Simulation summary

We ran HSE06 on Ga4B3N6P (R3m) and found that its computed E_g is 1.83 eV.
We ran HSE06 on YSi2 (P6/mmm) (+1.12% shear strain between [1-100] and [11-20]) and found that its computed E_g is 0.00 eV. In the lab, unstrained YSi2 (phase not stated) shows a band gap of 0 eV (metallic, no gap).
When FePd₇ (Fm3̄m) is calculated with PBEsol+DMFT, the computed E_g is 0.00 eV.
We ran r2SCAN on MoSe₈V₂ (Cmm2) and found that its computed E_g is 0.00 eV.